DFT results

Task: estimate the HSE result for Sn on C's site in 4H-SiC (space group P63mc) (on the 2b site with 4 Si neighbours at a mean 1.88 Å) (remark: a charge may not be stable).
Answer: highest stable charge 3 e